When La2SSeH2 in P-3m1 is calculated with DFT-r2SCAN, the m$_{e}$* is 0.43 m0. When Zn$_{6}$S$_{2}$TeSe$_{3}$ in P1 is calculated with DFT-PBEsol, the m$_{e}$* is 0.11 m0. When BaSiSe$_{3}$ in C2/m is calculated with DFT (LDA), the m$_{e}$* is 0.73 m0. When CdPtH$_{6}$ in R$\bar{3}$ is calculated with rSCAN, the m$_{e}$* is 0.34 m0.